First-principles data

Compound  Case  Method  Remark  Shortest cell edge in the pseudocubic setting [angstrom]  Pseudocubic lattice parameter bpc, with apc ≤ bpc ≤ cpc [angstrom]  Largest pseudocubic lattice parameter [angstrom]
lanthanum and niobium co-doped ZrO₂, monoclinic P21/c polymorph, 3.12% and 3.12% of cation sites respectively  0 GPa, Zr₃₀LaNbO₆₄ quasirandom supercell, single configuration  DFT-LDA  not checked against measurements  5.097  5.196  5.237
antipolar Pbca-Hf₀.₅Zr₀.₅O₂ with 12.5% of the host cations replaced by silicon  0 GPa, Hf₁₄Zr₁₄Si₄O₆₄ quasirandom supercell, single configuration  r2SCAN meta-GGA  not checked against measurements  5.026  5.068  5.215
Si-doped polar orthorhombic ZrO₂ (Pca2₁) with Si on 6.25% of cation sites  on a (001) polar-phase template at +2% epitaxial strain, in its own energetically favored orientation, one Zr₃₀Si₂O₆₄ quasirandom configuration  r2SCAN+rVV10  not checked against measurements; the best-oriented polar phase is strongly distorted  4.995  5.150  5.412
antipolar orthorhombic (Pbca) HfO2 with Al on 6.25% of the cation sites and compensating vacancies on 1.56% of the O sites  clamped to the polar phase's (001) plane at +3% biaxial strain, in its own lowest orientation, one quasi-random Hf30Al2O63 cell  DFT (PBEsol)  not checked against measurements  4.862  5.148  5.375
HfO₂ (polar orthorhombic Pca2₁) doped with Sr on 3.12% of the cation sublattice and charge-balanced by vacancies on 1.56% of O sites  on a (001) polar-phase template at -3% epitaxial strain, in its own energetically favored orientation, one Hf₃₁SrO₆₃ quasirandom configuration  DFT (PBEsol)  not checked against measurements  4.872  5.083  5.298
monoclinic (P21/c) HfO2 with In on 6.25% of the cation sites and compensating vacancies on 1.56% of the O sites  clamped to the polar phase's (111) plane at 0% biaxial strain, in its own lowest orientation, one quasi-random Hf30In2O63 cell  r2SCAN meta-GGA  not checked against measurements  5.063  5.179  5.410
polar orthorhombic (Pca21) ZrO2 with Ca on 3.12% of the cation sites and compensating vacancies on 1.56% of the O sites  clamped to the polar phase's (111) plane at 0% biaxial strain, in its own lowest orientation, one quasi-random Zr31CaO63 cell  DFT (PBEsol)  not checked against measurements  5.057  5.090  5.258
monoclinic (P21/c) Hf0.5Zr0.5O2 with Ba on 3.12% of the cation sites and compensating vacancies on 1.56% of the O sites  stress-free, one quasi-random Zr16Hf15BaO63 cell  HSE06 hybrid DFT  not checked against measurements  5.143  5.215  5.321
monoclinic (P21/c) ZrO2 with Sc on 3.12% of the cation sites and V on 3.12% of the cation sites  stress-free, one quasi-random Zr30ScVO64 cell  DFT-LDA  not checked against measurements  5.071  5.167  5.232
P21/c HfO₂ co-doped with 6.25% Gd and 6.25% Sc on the cation sublattice, charge-compensated by vacancies on 3.12% of O sites  0 GPa, Hf₂₈Gd₂Sc₂O₆₂ quasirandom supercell, single configuration  DFT (PBEsol)  not checked against measurements  5.139  5.177  5.288
Li-doped antipolar orthorhombic Pbca ZrO₂ with 6.25% Li on the cation sites and 4.69% charge-compensating O vacancies on the O sites  0 GPa, Zr₃₀Li₂O₆₁ quasirandom supercell, single configuration  DFT-LDA  not checked against measurements  4.975  5.069  5.186
oxygen-deficient m-HfO₂, S.G. P21/c, 3.12% of the oxygen sublattice vacant without charge compensation  sharing the in-plane lattice of the polar phase's (001) film at 0% biaxial strain, in the orientation where its own energy is lowest, Hf₃₂O₆₂ computational cell  r2SCAN+rVV10  not checked against measurements  5.015  5.230  5.231
t-phase HfO₂ (P42/nmc) with 9.38% Sr (cation-site basis) and 4.69% compensating O vacancies (O-site basis)  0 GPa, Hf₂₉Sr₃O₆₁ quasirandom supercell, single configuration  r2SCAN+rVV10  not checked against measurements; the tetragonal cell is distorted, and is tetragonal only on average  5.101  5.125  5.152
Ba-doped antipolar orthorhombic Pbca Hf₀.₅Zr₀.₅O₂ with 6.25% Ba on the cation sites and 3.12% charge-compensating O vacancies on the O sites  0 GPa, Hf₁₅Zr₁₅Ba₂O₆₂ quasirandom supercell, single configuration  DFT-LDA  not checked against measurements  4.962  5.075  5.237
t-phase HfO₂ (P42/nmc) with 6.25% Nd (cation-site basis) and 1.56% compensating O vacancies (O-site basis)  0 GPa, Hf₃₀Nd₂O₆₃ quasirandom supercell, single configuration  r2SCAN+rVV10  not checked against measurements; the tetragonal cell is distorted, and is tetragonal only on average  5.103  5.108  5.147
antipolar orthorhombic (Pbca) ZrO2 with Pb on 9.38% of the cation sites and compensating vacancies on 4.69% of the O sites  stress-free, one quasi-random Zr29Pb3O61 cell  DFT (PBEsol)  not checked against measurements  5.007  5.144  5.288